formula, space group, system, theory, remark, result
La5 Pt1 Se4, "I4/mmm, tetragonal", -, HSE06, -, formation energy -2.0 eV per atom
B6 Co21 Ge2, "Fm-3m, cubic", -, r²SCAN, -, formation energy -0.1 eV per atom
Zr2N, P42/mnm, (201) surface, PBEsol, -, work function 3.0 eV
MgAl6O10, Cm, interstitial Na, r²SCAN, may include the filling of a band, binding energy of one added Na atom -1.51 eV; voltage for one added Na atom -1.51 V